* Y5Bi4Te (I4/m), neutral Y-on-Bi antisite, 30-atom cell, from the pure elements: r2SCAN (remark: doubtful) ΔE_f 5.31 eV
* Cd5ZnS5Se (Cm), neutral Li interstitial, 36-atom cell, from the pure elements: PBEsol (remark: doubtful) ΔE_f 0.07 eV
* Al2Ga5PAs6 (#119), neutral native phosphorus interstitial, 28-atom supercell, referenced to the pure elements: PET-OMat-S (machine-learned potential) ΔE_f 2.53 eV
* Zn2Cd5S6Se (#160), neutral sulfur vacancy (site 3 of 6), 42-atom supercell, referenced to the pure elements: PET-OMAD-S (machine-learned potential) ΔE_f 2.56 eV